- pristine tungsten (110) substrate, surface W atom (bonded to 10 W, and to As of the adsorbate; 0.1 Å above the adsorbate-free surface's top heavy atom) beside intact adsorbed AsH3, coverage 0.88 per nm²: r2SCAN on r2SCAN+rVV10 geometries (remark: at best metastable, as a reacted form is lower) Bader charge of W (ground state) 0.06 e, Bader charge of W (with the core hole, counting its charge) -0.56 e
- GaAs(110) slab with each top Ga terminated by a single OH and each top As by a single H, W atom (in F5W; bonded to 5 F, and to O of the surface) of the adsorbed product of the step O-H* + WF6 → O-WF5* + HF, coverage 0.74 per nm²: r2SCAN on r2SCAN+rVV10 geometries (remark: the surface is metastable, as it has a lower form; the product may have lower forms; less sure, as electrons probably drifted into a level that the hole pulls down) Bader charge of W (with the core hole, counting its charge) 3.09 e, adsorbate's gain of Bader electrons with the core hole (which overstates the charge transfer) 0.79